Simulation summary

N adatom on clean rutile SnO2(110), coverage of 0.78 nm⁻² by r²SCAN+rVV10 (remark: the gap nearly closes, so it's sensitive to the cell and method; at best metastable, as a reacted form is lower in r2SCAN+rVV10) → shortest bond from adsorbate N to surface O 1.31 Å